Relaxed structures from a DFT study of As on Ga's site at the P core of the 90° Shockley partial in GaP (F-43m)

They can include metastable forms and reference structures, such as a clean host or a free molecule. Learned potentials proposed many of the starting structures, and made any amorphous part.

The defect in the dipole's cell (AsGa287P288), relaxed in r2SCAN:
576
Lattice="18.8726 -18.9398 0.0166 21.1277 18.9398 -0.0294 0 0 15.4207" pbc="T T T"
Ga 21.847 -15.375 0.01
P 15.07 -13.012 0.01
Ga 17.304 -12.22 0.01
P 10.557 -9.858 0.02
P 17.272 -9.854 0.006
Ga 19.503 -9.069 0.005
P 19.53 -6.705 0.007
P 26.163 -6.709 0.002
Ga 8.265 -5.872 0.014
Ga 21.754 -5.915 0.006
P 28.441 -3.596 0.034
P 34.841 -3.649 -0.003
P 8.176 -3.512 0.011
P 21.891 -3.549 -0.001
Ga 3.658 -2.751 0.012
Ga 17.494 -2.753 -0.002
Ga 24.119 -2.75 -0.003
P 17.835 -0.405 -0.001
Ga 1.051 0.401 0.014
Ga 7.592 0.396 0.046
P 34.078 2.715 0.003
P 20.338 2.761 -0.005
Ga 16.005 3.609 -0.001
Ga 22.576 3.564 -0.008
Ga 36.305 3.566 -0.013
P 22.685 5.923 -0.002
P 29.432 5.859 0.031
P 16.076 5.951 0.007
Ga 11.682 6.701 -0.011
Ga 18.281 6.722 0
Ga 24.925 6.704 0.001
Ga 31.676 6.689 -0.001
P 11.683 9.034 0.009
P 18.3 9.075 0.005
P 24.959 9.07 -0.002
Ga 13.889 9.807 0.038
Ga 20.509 9.869 -0.004
Ga 27.194 9.867 0.009
P 20.472 12.23 -0.008
P 27.168 12.236 -0.007
Ga 16.093 12.942 0.019
Ga 22.685 13.022 -0.012
P 22.569 15.383 -0.022
Ga 18.129 16.152 -0.018
Ga 28.383 -5.955 0.112
P 3.298 -0.397 0.065
Ga 29.415 3.468 0.084
P 13.913 12.151 0.112
Ga 30.662 -2.896 0.232
Ga 13.388 0.591 0.23
P 31.263 -0.603 0.751
Ga 11.163 0.588 1.291
P 33.329 -0.602 1.642
P 11.771 -3.424 1.786
P 10.553 2.835 1.822
P 16.322 -16.168 1.934
Ga 18.542 -15.368 1.937
P 18.427 -13.01 1.934
P 25.042 -12.979 1.912
Ga 13.912 -12.25 1.939
Ga 20.646 -12.222 1.932
P 13.906 -9.864 1.932
P 20.61 -9.862 1.929
P 27.219 -9.857 1.913
Ga 16.151 -9.066 1.936
Ga 22.824 -9.068 1.928
Ga 29.444 -9.147 1.937
P 16.186 -6.694 1.939
P 22.849 -6.709 1.926
P 9.449 -6.628 1.937
Ga 18.431 -5.911 1.934
Ga 25.065 -5.937 1.922
Ga 11.707 -5.81 1.871
P 25.163 -3.573 1.921
P 4.826 -3.526 1.947
P 18.566 -3.546 1.936
Ga 33.754 -2.924 1.935
Ga 27.374 -2.814 1.944
Ga 14.122 -2.693 1.901
Ga 20.813 -2.745 1.922
P 27.706 -0.458 1.868
P 21.144 -0.392 1.905
Ga 16.834 0.398 1.95
Ga 23.406 0.41 1.856
Ga 37.754 0.413 1.893
P 4.072 2.766 1.92
P 17.044 2.761 1.926
P 23.698 2.761 1.909
Ga 32.837 3.436 1.931
Ga 25.979 3.521 1.914
Ga 6.242 3.613 1.888
Ga 19.257 3.557 1.926
Ga 12.72 3.664 1.901
P 32.792 5.84 1.919
P 19.364 5.918 1.927
P 26.057 5.895 1.922
P 12.772 5.988 1.933
Ga 8.369 6.743 1.872
Ga 14.985 6.711 1.939
Ga 21.582 6.717 1.926
P 21.618 9.08 1.926
P 28.336 9.066 1.937
Ga 17.198 9.841 1.939
Ga 23.844 9.874 1.925
P 23.818 12.24 1.919
Ga 19.37 13.003 1.93
Ga 26.045 13.048 1.923
P 19.239 15.362 1.909
Ga 21.431 16.172 1.905
P 21.106 18.532 1.904
Ga 9.44 -9.024 1.951
P 29.442 -6.815 1.986
Ga 7.059 -2.68 1.978
P 14.637 -0.38 1.974
Ga 4.448 0.41 1.977
Ga 28.312 6.674 1.963
P 14.996 9.053 1.96
P 17.181 12.195 1.952
Ga 31.639 -6.063 2.053
P 6.734 -0.325 2.097
P 30.49 2.654 2.066
P 31.591 -3.722 2.178
Ga 29.86 0.365 2.377
P 11.316 -0.345 3.52
Ga 26.598 0.393 3.743
Ga 34.3 0.387 3.715
Ga 26.114 -9.11 3.844
P 26.11 -6.769 3.848
P 12.807 -6.629 3.832
Ga 21.761 -5.914 3.847
P 28.326 -3.77 3.85
P 21.886 -3.553 3.846
Ga 24.11 -2.762 3.841
Ga 10.756 -2.638 3.767
P 24.392 -0.404 3.817
P 36.596 -0.414 3.759
Ga 1.073 0.406 3.839
P 34.05 2.737 3.837
P 13.747 2.761 3.816
P 20.35 2.763 3.85
P 7.282 2.891 3.836
Ga 22.59 3.561 3.841
Ga 36.299 3.554 3.824
Ga 9.48 3.659 3.768
P 22.698 5.926 3.848
P 9.468 5.999 3.794
Ga 24.939 6.713 3.85
P 24.98 9.088 3.849
P 27.222 12.292 3.846
Ga 22.684 13.012 3.847
P 22.556 15.372 3.834
Ga 18.127 16.17 3.827
P 19.649 -16.173 3.863
Ga 21.856 -15.376 3.866
P 15.067 -13.022 3.861
P 21.745 -13.019 3.86
Ga 17.302 -12.227 3.86
Ga 23.949 -12.227 3.853
P 10.557 -9.864 3.872
P 17.274 -9.863 3.858
P 23.906 -9.874 3.853
Ga 19.504 -9.075 3.855
Ga 12.791 -9.022 3.852
P 19.538 -6.711 3.853
Ga 28.332 -6.094 3.872
Ga 15.071 -5.869 3.862
Ga 8.338 -5.767 3.872
P 34.844 -3.622 3.88
P 15.175 -3.499 3.872
P 8.358 -3.354 3.873
Ga 3.637 -2.761 3.865
Ga 17.466 -2.735 3.861
P 3.299 -0.402 3.861
P 17.828 -0.388 3.912
Ga 13.529 0.385 3.886
Ga 20.082 0.407 3.863
P 27.074 2.72 3.87
Ga 15.954 3.541 3.85
P 16.052 5.902 3.863
P 29.427 5.86 3.918
Ga 11.676 6.739 3.853
Ga 18.262 6.691 3.857
Ga 31.678 6.68 3.855
P 18.294 9.049 3.861
P 11.671 9.072 3.862
Ga 13.891 9.799 3.891
Ga 20.502 9.854 3.856
Ga 27.22 9.903 3.858
P 13.881 12.136 3.937
P 20.477 12.216 3.854
Ga 16.06 12.959 3.872
Ga 29.401 3.471 3.983
Ga 30.443 -2.927 4.104
Ga 7.728 0.584 4.097
P 29.877 -0.616 4.644
Ga 9.947 0.581 5.163
P 27.801 -0.598 5.507
Ga 27.331 -2.9 5.746
P 33.42 -0.467 5.689
Ga 37.729 0.402 5.699
P 10.521 2.828 5.68
Ga 12.726 3.573 5.749
Ga 8.372 6.735 5.737
P 21.118 18.542 5.732
P 16.301 -16.176 5.784
Ga 18.528 -15.379 5.789
P 18.418 -13.018 5.79
P 25.04 -12.978 5.793
Ga 13.945 -12.212 5.789
Ga 20.639 -12.231 5.788
P 20.601 -9.869 5.785
P 27.219 -9.859 5.773
P 13.922 -9.84 5.777
Ga 16.164 -9.058 5.783
Ga 22.815 -9.077 5.777
Ga 29.436 -9.124 5.802
Ga 9.44 -9.027 5.8
P 29.436 -6.788 5.786
P 16.195 -6.693 5.775
P 22.83 -6.72 5.775
P 9.448 -6.632 5.798
Ga 25.044 -5.961 5.766
Ga 18.435 -5.911 5.774
Ga 11.704 -5.813 5.779
P 4.803 -3.552 5.785
P 18.575 -3.551 5.776
P 25.125 -3.605 5.775
P 11.758 -3.423 5.777
Ga 33.734 -2.834 5.79
Ga 7.021 -2.694 5.783
Ga 14.081 -2.674 5.823
Ga 20.819 -2.749 5.774
P 21.155 -0.397 5.783
Ga 4.293 0.401 5.82
Ga 16.682 0.404 5.834
Ga 23.383 0.422 5.762
P 4.065 2.769 5.782
P 17.025 2.757 5.785
P 23.682 2.772 5.778
Ga 19.251 3.546 5.776
Ga 25.947 3.55 5.776
Ga 32.92 3.544 5.803
Ga 6.245 3.613 5.785
P 12.757 5.927 5.766
P 19.361 5.91 5.784
P 26.046 5.915 5.787
P 32.841 5.911 5.78
Ga 14.966 6.69 5.791
Ga 21.582 6.707 5.778
Ga 28.298 6.699 5.821
P 14.986 9.038 5.813
P 21.616 9.07 5.781
P 28.331 9.082 5.794
Ga 17.192 9.826 5.786
Ga 23.842 9.86 5.778
P 17.173 12.179 5.782
P 23.812 12.225 5.774
Ga 19.36 13.007 5.773
Ga 26.036 13.029 5.77
P 19.236 15.371 5.759
Ga 21.432 16.178 5.759
Ga 31.642 -6.051 5.873
P 31.606 -3.708 5.949
P 6.481 -0.379 5.855
P 14.387 -0.323 5.944
P 30.685 2.702 5.925
Ga 31.284 0.408 6.227
P 9.795 -0.368 7.372
Ga 28.357 -5.938 7.65
Ga 10.402 -2.661 7.616
P 24.544 -0.402 7.628
Ga 26.854 0.378 7.586
Ga 34.536 0.374 7.569
Ga 9.494 3.634 7.624
P 19.64 -16.174 7.719
Ga 21.846 -15.375 7.721
P 15.07 -13.012 7.719
P 21.748 -13.012 7.716
Ga 17.303 -12.22 7.72
Ga 23.945 -12.187 7.708
P 10.557 -9.857 7.731
P 17.271 -9.855 7.716
P 23.918 -9.836 7.706
Ga 19.501 -9.07 7.712
Ga 26.133 -9.066 7.695
Ga 12.8 -9.047 7.709
P 12.838 -6.67 7.687
P 19.52 -6.706 7.705
P 26.146 -6.709 7.69
Ga 8.266 -5.872 7.727
Ga 15.096 -5.898 7.709
Ga 21.739 -5.914 7.692
P 28.435 -3.583 7.703
P 34.835 -3.649 7.704
P 8.176 -3.512 7.723
P 15.226 -3.538 7.705
P 21.887 -3.548 7.704
Ga 3.658 -2.751 7.724
Ga 17.494 -2.754 7.709
Ga 24.114 -2.744 7.69
P 17.835 -0.405 7.71
P 36.739 -0.421 7.658
Ga 1.05 0.401 7.724
Ga 20.065 0.405 7.694
P 27.112 2.726 7.679
P 34.078 2.715 7.712
P 7.334 2.78 7.692
P 20.338 2.76 7.707
P 13.814 2.891 7.706
Ga 16.006 3.608 7.712
Ga 22.577 3.564 7.704
Ga 36.305 3.565 7.697
P 22.686 5.923 7.711
P 29.432 5.861 7.745
P 9.462 5.977 7.661
P 16.076 5.951 7.721
Ga 11.677 6.709 7.688
Ga 18.281 6.722 7.712
Ga 24.926 6.703 7.716
Ga 31.676 6.69 7.71
P 11.674 9.047 7.698
P 18.301 9.074 7.718
P 24.96 9.07 7.712
Ga 13.884 9.807 7.739
Ga 20.509 9.868 7.708
Ga 27.194 9.867 7.721
P 20.471 12.229 7.705
P 27.168 12.236 7.706
Ga 16.069 12.941 7.701
Ga 22.685 13.022 7.7
P 22.569 15.383 7.689
Ga 18.126 16.15 7.69
P 3.297 -0.397 7.777
Ga 7.592 0.396 7.758
Ga 29.416 3.47 7.801
P 13.879 12.153 7.775
Ga 30.659 -2.893 7.927
Ga 13.389 0.592 7.944
P 31.265 -0.603 8.455
Ga 11.163 0.59 9.004
P 33.33 -0.598 9.35
P 29.483 -6.788 9.47
P 11.772 -3.424 9.498
P 10.553 2.837 9.535
P 16.322 -16.169 9.644
Ga 18.541 -15.369 9.648
P 18.425 -13.012 9.645
P 25.043 -12.972 9.621
Ga 13.912 -12.251 9.649
Ga 20.644 -12.224 9.642
P 13.906 -9.865 9.643
P 20.606 -9.864 9.638
P 27.218 -9.837 9.624
Ga 16.152 -9.067 9.646
Ga 22.819 -9.07 9.633
Ga 29.442 -9.122 9.623
P 16.19 -6.695 9.649
P 22.814 -6.714 9.612
P 9.45 -6.628 9.649
Ga 18.435 -5.913 9.643
Ga 25.011 -5.917 9.579
Ga 11.709 -5.811 9.583
P 25.146 -3.568 9.622
P 18.568 -3.548 9.647
Ga 27.368 -2.861 9.631
Ga 33.755 -2.919 9.644
Ga 14.123 -2.694 9.613
Ga 20.815 -2.748 9.632
P 27.711 -0.49 9.579
P 21.145 -0.395 9.616
Ga 23.407 0.407 9.566
Ga 37.753 0.412 9.603
P 4.073 2.769 9.63
P 17.044 2.761 9.638
P 23.698 2.759 9.621
Ga 32.836 3.432 9.642
Ga 25.979 3.517 9.632
Ga 6.243 3.618 9.598
Ga 19.257 3.557 9.638
Ga 12.716 3.678 9.612
P 32.791 5.837 9.629
P 19.363 5.918 9.64
P 26.057 5.892 9.637
P 12.763 6.007 9.642
Ga 14.98 6.718 9.648
Ga 21.582 6.717 9.638
Ga 8.369 6.757 9.584
P 21.617 9.08 9.638
P 28.336 9.065 9.649
Ga 17.19 9.845 9.646
Ga 23.843 9.874 9.637
P 17.155 12.199 9.647
P 23.816 12.24 9.631
Ga 19.351 13.003 9.634
Ga 26.044 13.049 9.635
P 19.235 15.362 9.618
Ga 21.428 16.17 9.614
P 21.105 18.531 9.615
Ga 9.44 -9.024 9.662
Ga 31.657 -6.049 9.735
P 4.826 -3.526 9.659
Ga 7.059 -2.679 9.689
P 14.638 -0.38 9.687
Ga 4.448 0.411 9.688
Ga 16.835 0.397 9.662
Ga 28.311 6.674 9.676
P 14.987 9.061 9.667
P 6.734 -0.323 9.809
P 30.489 2.642 9.779
P 31.59 -3.719 9.874
Ga 29.861 0.346 10.088
P 11.316 -0.344 11.231
Ga 34.302 0.387 11.425
P 25.958 -6.748 11.529
P 12.811 -6.631 11.543
P 28.32 -3.844 11.55
Ga 10.756 -2.637 11.477
P 24.392 -0.409 11.529
P 36.596 -0.414 11.47
Ga 1.072 0.406 11.55
Ga 26.605 0.365 11.455
P 34.05 2.736 11.547
P 13.744 2.768 11.524
P 7.284 2.896 11.546
Ga 36.299 3.553 11.535
Ga 9.48 3.668 11.479
P 9.467 6.011 11.504
P 22.554 15.373 11.544
Ga 18.126 16.17 11.537
P 19.649 -16.173 11.574
Ga 21.856 -15.375 11.577
P 15.066 -13.023 11.571
P 21.744 -13.018 11.57
Ga 17.302 -12.228 11.571
Ga 23.948 -12.225 11.563
P 10.558 -9.866 11.583
P 17.275 -9.864 11.569
P 23.901 -9.872 11.563
Ga 19.505 -9.076 11.567
Ga 26.103 -9.094 11.552
Ga 12.791 -9.024 11.563
P 19.541 -6.712 11.565
As 28.343 -6.215 11.576
Ga 15.077 -5.871 11.574
Ga 21.767 -5.92 11.56
Ga 8.338 -5.767 11.582
P 21.887 -3.558 11.558
P 34.842 -3.621 11.589
P 15.178 -3.501 11.583
P 8.358 -3.354 11.584
Ga 3.635 -2.76 11.575
Ga 24.107 -2.764 11.553
Ga 17.469 -2.737 11.572
P 3.299 -0.401 11.572
P 17.83 -0.39 11.623
Ga 13.528 0.39 11.596
Ga 20.083 0.404 11.574
P 27.076 2.699 11.582
P 20.35 2.761 11.561
Ga 15.952 3.546 11.56
Ga 22.59 3.559 11.553
P 16.048 5.907 11.572
P 22.698 5.925 11.559
P 29.426 5.853 11.628
Ga 18.259 6.695 11.566
Ga 24.938 6.713 11.56
Ga 31.677 6.676 11.566
Ga 11.668 6.771 11.562
P 11.653 9.115 11.572
P 18.288 9.053 11.569
P 24.979 9.088 11.56
Ga 13.884 9.811 11.6
Ga 20.498 9.856 11.565
Ga 27.219 9.903 11.568
P 13.864 12.148 11.647
P 20.464 12.217 11.56
P 27.222 12.292 11.557
Ga 16.049 12.959 11.579
Ga 22.675 13.013 11.555
Ga 29.399 3.462 11.693
Ga 30.451 -2.982 11.817
Ga 7.729 0.588 11.807
P 29.876 -0.663 12.348
Ga 9.948 0.584 12.872
P 27.8 -0.655 13.212
P 33.424 -0.466 13.4
Ga 37.729 0.403 13.41
P 10.521 2.831 13.388
Ga 8.375 6.757 13.445
P 21.117 18.542 13.443
P 16.301 -16.176 13.494
Ga 18.528 -15.379 13.499
P 18.418 -13.018 13.501
P 25.044 -12.969 13.504
Ga 13.944 -12.215 13.499
Ga 20.639 -12.231 13.499
P 20.601 -9.87 13.498
P 13.922 -9.842 13.488
P 27.228 -9.829 13.479
Ga 16.165 -9.059 13.494
Ga 22.815 -9.08 13.493
Ga 9.44 -9.028 13.51
P 16.202 -6.694 13.489
P 22.823 -6.725 13.502
P 9.449 -6.633 13.507
Ga 18.445 -5.913 13.491
Ga 25.029 -5.95 13.513
Ga 11.705 -5.814 13.489
P 4.803 -3.552 13.494
P 18.578 -3.553 13.488
P 25.119 -3.607 13.491
P 11.759 -3.423 13.487
Ga 27.34 -2.97 13.481
Ga 20.823 -2.753 13.488
Ga 33.742 -2.829 13.503
Ga 7.02 -2.693 13.492
Ga 14.081 -2.674 13.531
P 21.155 -0.401 13.494
Ga 4.293 0.403 13.529
Ga 16.682 0.405 13.542
Ga 23.383 0.417 13.475
P 4.068 2.773 13.492
P 17.024 2.758 13.493
P 23.682 2.768 13.488
Ga 19.25 3.547 13.485
Ga 25.947 3.545 13.482
Ga 32.916 3.536 13.513
Ga 6.248 3.62 13.496
Ga 12.723 3.584 13.456
P 12.751 5.941 13.471
P 19.359 5.911 13.491
P 26.046 5.912 13.494
P 32.839 5.905 13.491
Ga 14.963 6.696 13.5
Ga 21.58 6.707 13.486
Ga 28.298 6.698 13.529
P 14.981 9.045 13.522
P 21.614 9.071 13.489
P 28.331 9.08 13.503
Ga 17.188 9.829 13.496
Ga 23.84 9.862 13.487
P 17.162 12.182 13.496
P 23.808 12.226 13.48
Ga 19.352 13.007 13.483
Ga 26.033 13.03 13.478
P 19.235 15.372 13.469
Ga 21.431 16.178 13.47
Ga 29.454 -9.103 13.55
Ga 31.705 -6.045 13.638
P 6.481 -0.378 13.564
P 30.681 2.685 13.631
P 31.62 -3.709 13.676
P 14.387 -0.323 13.651
P 29.548 -6.79 13.751
Ga 31.278 0.386 13.933
P 9.795 -0.368 15.079
Ga 10.401 -2.661 15.324
P 24.543 -0.406 15.342
Ga 26.851 0.373 15.286
Ga 34.535 0.374 15.283
Ga 9.494 3.635 15.331
P 19.641 -16.174 15.429
P 21.749 -13.012 15.427
Ga 23.947 -12.186 15.42
P 23.922 -9.836 15.42
Ga 26.138 -9.064 15.412
Ga 12.799 -9.048 15.419
P 12.838 -6.67 15.397
Ga 15.096 -5.898 15.419
P 15.225 -3.538 15.414
P 36.74 -0.419 15.369
Ga 20.064 0.406 15.403
P 27.112 2.722 15.381
P 7.334 2.781 15.402
P 13.813 2.891 15.41
P 9.464 5.978 15.366
